Calculated properties

- Li4WO4(101) slab [I4/m], 11.7 Å thin film: DFT-PBE surface energy 0.22 J/m2
- Cd5SeTe4 [R3m], (11-20) surface, 9.2 Å film: bond-order (force field) surface energy 0.58 J/m2
- B2 CoTi [Pm-3m], (110) surface, 6.3 Å film: CHGNet 0.3.0 (machine-learned potential) surface energy 1.31 J/m2
- PdAu [P4/nmm], (110) surface, 4.0 Å film: DFT-PBE surface energy 1.30 J/m2